Calculated properties

ScTiN2 (R-3m), wavelength: 555, thickness: 200 by PBEsol, for the best-conducting or the mean polarisation (remark: above a zero of ε1 at 1.92 eV that is too damped to count) -> lowest plasmon energy for the most conductive or the average polarisation 13.19 eV
HgTaS2 (Pbcm, orthorhombic) by r2SCAN+rVV10, for the best-conducting or the mean polarisation -> lowest plasmon energy for the most conductive or the average polarisation 1.60 eV
BaCo2P2 (I4/mmm, tetragonal) by r2SCAN, for the best-conducting or the mean polarisation (remark: above a zero of ε1 at 1.76 eV that is too damped to count) -> lowest plasmon energy for the most conductive or the average polarisation 12.94 eV
ThAu2Si2 (I4/mmm, tetragonal) by r2SCAN, for the best-conducting or the mean polarisation (remark: above a zero of ε1 at 1.01 eV that is too damped to count) -> lowest plasmon energy for the most conductive or the average polarisation 13.91 eV
Ni4Ga3Si (R3) by r2SCAN, for the best-conducting or the mean polarisation -> lowest plasmon energy for the most conductive or the average polarisation 18.25 eV
PdTeI (P4_2/mmc, tetragonal) by r2SCAN+rVV10, for the best-conducting or the mean polarisation -> lowest plasmon energy for the most conductive or the average polarisation 3.64 eV
Hg3CdSe (P4/nmm) by r2SCAN+rVV10, for the best-conducting or the mean polarisation -> lowest plasmon energy for the most conductive or the average polarisation 1.33 eV
SrMg2Ir2 (I4/mmm), wavelength: 633, thickness: 10 by r2SCAN, for the best-conducting or the mean polarisation (remark: above a zero of ε1 at 0.23 eV that is too damped to count) -> lowest plasmon energy for the most conductive or the average polarisation 9.49 eV
Lu2NiSn6 (Cmmm, orthorhombic) by r2SCAN+rVV10, for the best-conducting or the mean polarisation -> lowest plasmon energy for the most conductive or the average polarisation 14.55 eV
LuIrSi (Pnma, orthorhombic) by r2SCAN, for the best-conducting or the mean polarisation -> lowest plasmon energy for the most conductive or the average polarisation 19.07 eV
LuOsSi (Pnma, orthorhombic) by r2SCAN, for the best-conducting or the mean polarisation -> lowest plasmon energy for the most conductive or the average polarisation 19.43 eV
NaBaSb6 (Fm-3m, cubic), wavelength: 633, thickness: 10 by PBEsol, for the best-conducting or the mean polarisation -> lowest plasmon energy for the most conductive or the average polarisation 14.27 eV
K9Ca3Rh4Si4 (P4/mmm, tetragonal) by r2SCAN, for the best-conducting or the mean polarisation -> lowest plasmon energy for the most conductive or the average polarisation 4.64 eV
PtBr2F (Immm, orthorhombic) by r2SCAN+rVV10, for the best-conducting or the mean polarisation -> lowest plasmon energy for the most conductive or the average polarisation 3.26 eV
Li4Zn3Ga (P-4m2, tetragonal) by r2SCAN, for the best-conducting or the mean polarisation -> lowest plasmon energy for the most conductive or the average polarisation 2.64 eV
Sr4In2N (I4_1/amd, tetragonal) by r2SCAN+rVV10, for the best-conducting or the mean polarisation (remark: above a zero of ε1 at 0.60 eV that is too damped to count) -> lowest plasmon energy for the most conductive or the average polarisation 7.02 eV
CaNi2Si2 (I4/mmm) by r2SCAN, for the best-conducting or the mean polarisation (remark: above a zero of ε1 at 3.75 eV that is too damped to count) -> lowest plasmon energy for the most conductive or the average polarisation 16.31 eV
BiScSe2 (R-3m), wavelength: 633, thickness: 10 by r2SCAN+rVV10, for the best-conducting or the mean polarisation -> lowest plasmon energy for the most conductive or the average polarisation 1.37 eV, photon energy at which the interband ε_2 reaches 1 for the best-conducting or the mean polarization 1.22 eV
RbCuAu2 (P6/mmm, hexagonal) by r2SCAN+rVV10, for the best-conducting or the mean polarisation -> lowest plasmon energy for the most conductive or the average polarisation 5.76 eV
Zr2PbC MAX phase by r2SCAN+rVV10, for the best-conducting or the mean polarisation -> lowest plasmon energy for the most conductive or the average polarisation 15.84 eV
Zr2Au2In (P4/mbm) by r2SCAN, for the best-conducting or the mean polarisation (remark: above a zero of ε1 at 0.72 eV that is too damped to count) -> lowest plasmon energy for the most conductive or the average polarisation 13.48 eV
NdAgSb2 (P4/nmm), wavelength: 633, thickness: 10 by r2SCAN+rVV10, for the best-conducting or the mean polarisation (remark: above a zero of ε1 at 1.83 eV that is too damped to count) -> lowest plasmon energy for the most conductive or the average polarisation 14.29 eV
BaZn2Al2 (P4/nmm, tetragonal) by r2SCAN, for the best-conducting or the mean polarisation -> lowest plasmon energy for the most conductive or the average polarisation 11.30 eV
MgWB4 (Cmmm, orthorhombic) by r2SCAN, for the best-conducting or the mean polarisation -> lowest plasmon energy for the most conductive or the average polarisation 22.12 eV